1. TiSn2S3Se3 (space group R3), two-dimensional crystal, thickness 1 layer: PBE+D3(BJ) (remark: doubtful) WF 5.94 eV
2. ferroelectric orthorhombic HfO2, (010)-oriented surface, 10.1 Å thick layer: HSE06@PBE E_vac − E_CBM 3.00 eV; vs experiment: HfO2 (phase not stated): electron affinity = 2.7 eV
3. Ge6TeSe5 (space group Cm), neutral germanium vacancy (site 4 of 4), 36-atom supercell, elemental reference states: PET-OMAD-S (machine-learned potential) formation energy E_f 0.27 eV
4. Sr4As2O (space group I4/mmm), (100)-oriented surface, 4.9 Å thick layer: MACE-MPA-0 (machine-learned potential) surface formation energy 0.55 J/m²